DFT results

| Compound | System | Theory | Remark | C_Q (e²qQ/h) of ¹⁷O [MHz] | η$_Q$ |
|---|---|---|---|---|---|
| a-InGaZnO$_4$ | O atom (neighbours Ga at 2.03 Å (which has 4 O), Zn at 2.04 Å (4 O), In at 2.09 Å (6 O), Zn at 2.11 Å (4 O); 3.61 Å from the defect) at interstitial H (charge -1; as H on metal; nearest metals Zn at 1.7 Å, In at 2.1 Å, Zn at 2.9 Å, Ga at 3.0 Å and In at 3.2 Å) | LAK on r2SCAN geometries | such values missed their lab check; a learned potential made the glass; usually not the lowest form at this charge; includes a lasting rearrangement of the glass | -2.28 | 0.57 |